Computed values

formula  system  method  remark  result
Si27C18O45H54 model of porous organosilicate glass (SiCOH) with two methyls for every three silicon atoms  reaction Si-CH3 + H2 → Si-H + CH4 of one molecule with one Si-CH3 bond, at one 1.83 Å bond picked as typical, with the attacked Si bonded to 3 O and 1 C, and the leaving C to 3 H and 1 Si at angles of 110°, 110° and 112° to the bond  transition-state theory on r2SCAN+rVV10  not checked against measurements; the glass is a bond-switching model; other bonds change too; no tunnelling or back reaction  base-10 logarithm of the ZPE-inclusive rate prefactor in s⁻¹ at 900 °C 9.0
amorphous Si40C44H60 (SiC:H, [H] = 42 at.%)  reaction Si-CH3 + H2 → Si-H + CH4 of one molecule with one Si-CH3 bond, at one 1.86 Å bond picked as typical, with the attacked Si bonded to 4 C, and the leaving C to 3 H and 1 Si at angles of 107°, 113° and 114° to the bond  transition-state theory on r2SCAN+rVV10  not checked against measurements; the glass is a bond-switching model; other bonds change too; no tunnelling or back reaction  base-10 logarithm of the ZPE-inclusive rate prefactor in s⁻¹ at 900 °C 11.2
borophosphosilicate glass with a 3:2:14 molar ratio of boron to phosphorus to silicon (model composition Si28B6P4O75)  reaction Si-O + HF → Si-F + H-O of one molecule with one Si-O bond, at one 1.61 Å bond picked as typical, with the attacked Si bonded to 4 O, and the leaving O to 2 Si at an angle of 137° to the bond  transition-state theory on r2SCAN+rVV10  not checked against measurements; the glass is a bond-switching model; the highest of 2 saddles; rough, as the saddle's unstable mode wasn't resolved; no tunnelling or back reaction  base-10 logarithm of the ZPE-inclusive rate prefactor in s⁻¹ at 900 °C 11.8
hydrogenated amorphous silicon carbonitride (SiCN:H) with 39% H (modelled as Si36N22C28H54)  reaction Si-C + H2O → Si-OH + H-C of one molecule with one Si-C bond, at one 1.89 Å bond picked for a low product, with the attacked Si bonded to 1 H, 1 N and 2 C, and the leaving C to 1 H and 3 Si at angles of 90°, 110° and 146° to the bond  transition-state theory on r2SCAN+rVV10  not checked against measurements; the glass is a bond-switching model; no tunnelling or back reaction  base-10 logarithm of the ZPE-inclusive rate prefactor in s⁻¹ at 25 °C 12.5; log10(k/s⁻¹) at 400 °C, with the molecule already next to the bond -2.0; log10 of the number of reactions per bond per second at 400 °C when equilibrated with the gas at 1 bar -4.4; base-10 logarithm of the ZPE-inclusive rate prefactor in s⁻¹ at 400 °C 11.2; log10(k/s⁻¹) at 900 °C, with the molecule already next to the bond 3.2; log10 of the number of reactions per bond per second at 900 °C when equilibrated with the gas at 1 bar 0.0